{"compound": "Hf2CoAs", "space_group": "P21/m", "system": "(10-1) surface", "method": "DFT-r2SCAN", "surface energy γ [J/m²]": 1.7}
{"compound": "wurtzite HgS (21-30)", "method": "DFT-PBEsol", "ionization energy [eV]": 5.4, "experimental value": "HgS (phase not stated): ionisation energy 5.9 eV (photoelectric threshold)"}
{"compound": "Cu6FeO8", "space_group": "Fm-3m", "method": "r2SCAN+U+rVV10", "calculated electronic band gap [eV]": 0.0}
{"compound": "Cd2Mg2Te3Se", "space_group": "Cm", "system": "light: lamp, lifetime: 1, gap: G0W0, bands: semilocal", "method": "AMSET (on r2SCAN's bands)", "electron mobility μn in the solar cell [cm² V⁻¹ s⁻¹]": 288.3, "μh in the photovoltaic cell [cm² V⁻¹ s⁻¹]": 64.4}